First-principles data

## AlB2-type TaB<sub>2</sub>
MACE-MPA-0 (machine-learned potential) results
formation energy: -0.67 eV per atom
measured: formation enthalpy -209.2 kJ/mol (hexagonal, 298 K)

## tetragonal AuInSn (space group P4/nmm, no. 129)
DFT-r2SCAN results
formation energy: -0.18 eV per atom

## orthorhombic ordered Sr<sub>0.5</sub>Ca<sub>0.5</sub>Fe<sub>2</sub>As<sub>2</sub> (space group Cmmm, no. 65)
revTPSS results
remark: doubtful: it includes the strain energy of another functional's geometry
formation energy: -0.51 eV per atom

## tetragonal RuCoSi<sub>2</sub> (space group P4/mmm, no. 123)
DFT-PBEsol results
formation energy: -0.60 eV per atom

## rhombohedral SnP<sub>3</sub> (space group R-3m, no. 166)
RPBE results
formation energy: 0.00 eV per atom

## Mg2FeBr6 (space group Fm-3m)
DFT (LDA) results
remark: doubtful: it includes the strain energy of another functional's geometry
formation energy: -0.91 eV per atom

## tetragonal ScYAl<sub>2</sub>N<sub>4</sub> (space group P4mm, no. 99)
MS2 results
formation energy: -1.41 eV per atom

## trigonal TiW<sub>2</sub> (space group P-3m1, no. 164)
PET-OMat-S (machine-learned potential) results
formation energy: -0.07 eV per atom